Calculated properties

We ran PBEsol on r2SCAN+rVV10 geometries on a free-standing (111) film of 6 cation layers cut from polar orthorhombic (Pca21) ZrO2 (polar axis c, with 1 × (OH⁻ added on the positive face and H⁺ added on the negative face), doped with 1 Al for Zr and 1 interstitial H per 46 Å² cell, dopants in the outermost cation layer at the polarization's negative face) (remark: not checked against measurements; includes a lasting rearrangement of the host) and found that its energy of solution of aluminum from corundum and H2O, forming monoclinic ZrO2 is -0.304 eV per Al.